Computed values

When the band of the C-H stretch of CH2 bonded to two C (the higher in wavenumber of 2 such; one mode per cell) at the reacting site after the step Ru(chd)(CO)3 → Ru(chd)(CO)2* + CO (chd = 1,3-cyclohexadiene) on α-cristobalite SiO2(101) with 4.9 single silanols per nm² (1.6 nm² cell) is calculated with DFT (PBEsol) (remark: such values missed their lab check in r2SCAN+rVV10; the product may have lower forms), the harmonic vibrational frequency is 2983 cm^-1.